Ti2Rh4Ni2B (space group I4/mmm), (1 0 1) surface, 4.4 Å thick layer / r2SCAN / calculated E_gap: 0.0 eV
ScAgAs2, (101) film, about 11 Å thick (on the ordered crystal's own axes) / HSE06 / calculated E_gap: 0.0 eV
Li2BaSiSSe3 (space group Cm) / HSE06 / calculated E_gap: 2.9 eV
MgLa2N2 (space group I4/mmm), (101) surface, 10.8 Å film / HSE06 / calculated E_gap: 0.0 eV